compound & symmetry & case & functional & result \\
\hline
InAl2P3 & Cm & - & PBEsol & lattice constant a 14.68 Å; lattice constant b 3.952 Å; lattice constant c 9.436 Å \\
ZrSeTe & P-6m2 & - & rev-vdW-DF2 & lattice constant a 3.781 Å; lattice constant c 13.41 Å \\
Ta3Nb2C5 & C2/m & W substituting for Ta (site 1 of 2), 11.1% W & PBEsol & lattice constant a 10.41 Å; lattice constant b 3.140 Å; lattice constant c 7.687 Å; mean distance from the doped site to its 6 nearest neighbours 2.206 Å; change in volume per atom -0.455 % \\
Au$_{4}$In$_{7}$Bi & #38 & Sn$_{In}$ (site 5 of 5), 14.3% Sn doping & PBE & lattice constant a 4.742 Å; lattice constant b 9.544 Å; lattice constant c 13.54 Å; mean distance from the doped site to its 4 nearest neighbours 2.914 Å; change in volume per atom 0.494 % \\